Simulation summary

Nb8CuNi3Ag12 (R-3m, #166) by PET-OMat-S (machine-learned potential) → G_VRH 40.98 GPa, Young's modulus (Voigt–Reuss–Hill average) 110.6 GPa, elastic modulus C11 174.3 GPa, elastic modulus C12 82.41 GPa, elastic modulus C13 105.0 GPa, elastic modulus C33 169.4 GPa
TiPtSe2Te2 (Cm, #8) by hybrid DFT (HSE06) → calculated band gap 0.00 eV
Hf6RuTeSe (P-6, #174) by hybrid DFT (HSE06) → atomic volume 20.1 Å^3/atom
NbWAu8 (P4/m, #83) by MACE-MPA-0 (machine-learned potential) → lowest Γ-point phonon frequency excluding acoustic modes (imaginary reported as negative) 50.87 cm-1
Sr2NiCuP2 (P-6m2, #187) by DFT (LDA) → density of states within about 0.2 eV of the Fermi energy 0.402 states/eV per atom
vacancy-ordered double perovskite Rb2SeBr6, pressurized to 2 GPa by TASK → mh* (harmonic average over directions) 1.598 m₀
SrZrSb2 (R-3m, #166), at the lattice parameters of SrTiSb2 by DFT-PBEsol → density of states within about 0.2 eV of the Fermi energy 0.243 states/eV per atom, mean Fermi velocity ⟨vF⟩ 6.442 10⁵ m/s
Cs2PdS2 (Cmc21), -3.6% biaxial strain in the (100) plane, other dimensions held by hybrid DFT (HSE06) → calculated band gap 2.22 eV
Mg2Pt2ZnIn (P-4m2) by DFT (LDA) → atomic volume 19.1 Å^3/atom
SrMg2Hg6 (Immm, #71) by DFT-PBEsol → density of states within about 0.2 eV of the Fermi energy 0.378 states/eV per atom
CuNiAl12 (R-3), -1.5% uniaxial strain along [11-20] by EAM (force field) → strain energy 1.195 meV atom⁻¹, applied uniaxial stress (σ > 0 for tension) -1.622 GPa
Sn2Te3 (R-3m), +2.4% biaxial strain in the (0001) plane by r2SCAN+rVV10 → density of states within about 0.2 eV of the Fermi energy 0.484 states/eV per atom, mean in-plane normal stress in the tension-positive convention 1.149 GPa
ordered Ge0.125Si0.875 (I-42m, #121) by DFT (LDA) → calculated band gap 0.36 eV
CoPt3 (P4/nmm, #129) by HISS → calculated band gap 0.00 eV
Cs2LiYI6 (Fm-3m, #225), +2% strain along [110], no Poisson relaxation by hybrid DFT (HSE06) → calculated band gap 4.07 eV
Fe3Cd2B2 (Cmmm, #65), at the lattice parameters of Fe3Al2B2 by DFT-PBEsol → magnetization M 0.60 μB per atom